{"compound": "SnTiBa2O6", "space_group": "Pmm2", "system": "at p = 12 GPa", "method": "GGA-PBE", "remark": "doubtful", "hole effective mass m_h* harmonically averaged over directions [mₑ]": 1.051}
{"compound": "Ga3PAs2", "space_group": "P3m1", "system": "in the Al3PAs2 lattice", "method": "AM05", "hole effective mass m_h* harmonically averaged over directions [mₑ]": 0.140}
{"compound": "ScGe2SbS5", "system": "two-dimensional (2D) nanosheet", "method": "r²SCAN", "hole effective mass m_h* harmonically averaged over directions [mₑ]": 0.514}
{"compound": "Li4PCl", "space_group": "R-3m", "system": "(0001) biaxial strain, ε = -1%", "method": "LDA", "remark": "doubtful", "hole effective mass m_h* harmonically averaged over directions [mₑ]": 0.448}
{"compound": "SnGe3Se4", "system": "two-dimensional (2D) nanosheet, ε_biax = +1.6% in plane", "method": "PBE+SOC", "hole effective mass m_h* harmonically averaged over directions [mₑ]": 0.286}
{"compound": "MoSSe", "space_group": "P-6m2", "method": "LDA", "hole effective mass m_h* harmonically averaged over directions [mₑ]": 0.806}
{"compound": "CaSeS", "space_group": "Cc", "method": "LDA", "remark": "doubtful", "hole effective mass m_h* harmonically averaged over directions [mₑ]": 0.966}
{"compound": "K2BaS2", "space_group": "P-3m1", "method": "GGA-PBE", "remark": "doubtful", "hole effective mass m_h* harmonically averaged over directions [mₑ]": 2.756}